First-principles data

HSE06 hybrid DFT gives Sr3CoNbO7 (Cm, monoclinic) a calculated direct gap E_g^dir of 1.99 eV. HSE06 hybrid DFT gives Sr2PbMnBr8 (P2/m, monoclinic) a calculated direct gap E_g^dir of 4.30 eV and a calculated band gap in the presence of spin-orbit coupling of 3.69 eV. HSE06 hybrid DFT gives Gd2Pd2O5 (P42/m, tetragonal) a calculated direct gap E_g^dir of 3.09 eV. HSE06 hybrid DFT predicts that BiSbO3 (Pnnm) has a calculated direct gap E_g^dir of 3.80 eV, a calculated band gap in the presence of spin-orbit coupling of 3.48 eV and a calculated direct band gap with SOC of 3.50 eV. HSE06 hybrid DFT predicts that ordered Ge0.5Si0.5 (Pmma, orthorhombic) has a calculated direct gap E_g^dir of 1.14 eV and a calculated band gap in the presence of spin-orbit coupling of 0.86 eV. As measured, Ge0.5Si0.5 (alloy, amorphous) has an optical gap of 1.45 eV (film, hydrogenated a-Si,Ge:H, about 50 at.% Ge, glow discharge, Tauc plot). HSE06 hybrid DFT predicts that KLiFeCl4 (P21, monoclinic) has a calculated direct gap E_g^dir of 3.89 eV. HSE06 hybrid DFT gives Eu2VO4(CO3) (P-1, triclinic) a calculated direct gap E_g^dir of 0.13 eV. HSE06 hybrid DFT predicts that Tl2BaNbCl8 (P2/m, monoclinic) has a calculated direct gap E_g^dir of 1.82 eV. HSE06 hybrid DFT gives NaNbS6 (Cc) a calculated direct gap E_g^dir of 2.58 eV and a calculated band gap in the presence of spin-orbit coupling of 2.49 eV. HSE06 hybrid DFT gives C18H20N8O2Pd (P-1, triclinic) a calculated direct gap E_g^dir of 4.11 eV and a calculated band gap in the presence of spin-orbit coupling of 3.81 eV. HSE06 hybrid DFT gives Ra2Mn2OSe2F2 (I4/mmm, tetragonal) a calculated direct gap E_g^dir of 3.14 eV and a calculated band gap in the presence of spin-orbit coupling of 2.61 eV. GW (G₀W₀@r²SCAN) gives FePS (P21/c, monoclinic) a calculated direct gap E_g^dir of 1.00 eV, a quasiparticle weight at the valence band maximum of 0.69 and a spectral weight of the quasiparticle peak at the CBM of 0.68.